Simulation summary

Ni3AuZn (C2/c) by r2SCAN → average distance from the Ni site to its 12 nearest neighbors 2.589 angstrom